Computed values

[EAM (force field)] trigonal CoPtCu (P3m1): Voigt–Reuss–Hill shear modulus = 50.05 GPa, Young's modulus E in the Hill approximation = 136.7 GPa, elastic stiffness constant C11 = 265.8 GPa, elastic stiffness constant C12 = 144.3 GPa, elastic stiffness constant C13 = 112.2 GPa, elastic stiffness constant C33 = 258.4 GPa
[r2SCAN] trigonal In3AlGa2As6 (P31m): electron band mass = 0.05 m₀
[r2SCAN] orthorhombic Hf2Ti3N5 (Immm), biaxially strained by -1.6% in the (001) plane: volume = 10 Å^3/atom
[PET-OMAD-S (machine-learned potential)] monoclinic Ga5AlN6 (Cm) (remark: without LO-TO splitting): top zone-centre optical mode = 713 cm^-1